At the PBEsol level, Cs5CuSbAs in R3m (remark: doubtful) shows a static permittivity of 17.5.